First-principles data

With r2SCAN+rVV10, we obtain for the reaction RuCpEt(CO)2 → C9H9O2Ru* + H* (by C-H scission; RuCpEt(CO)2 = dicarbonyl(cyclopentadienyl)(ethyl)ruthenium) at a full inhibitor layer of butanethiol (bound by BuSH → C4H9S* + ½ H2; 5.7 per nm²), less one molecule per cell, on Ru(0001) (clean surface) (surface cell area 1.57 nm²) (remark: an unconfirmed saddle) a q$_B$(reacting C, TS) from Bader charge analysis of -0.29 e and a q$_B$(reacting H, TS) from Bader charge analysis of 0.04 e. With r2SCAN+rVV10, we obtain for the reaction [C5H12O2Si]H* + RuO4 → [C5H12O2Si]ORuO2(OH)* at a full inhibitor layer of trimethoxy(propyl)silane (bound by Si(nPr)(OMe)3 + H* → SiC5H13O2* + CH4O; 2.8 per nm²), less one molecule per cell, on amorphous SiO2 with 4.1 OH per nm² (1.45 nm² cell) (remark: one patch of a glass that a learned potential made; the slab has a lower form) a q$_B$(reacting C, TS) from Bader charge analysis of 0.56 e and a q$_B$(reacting H, TS) from Bader charge analysis of 0.38 e.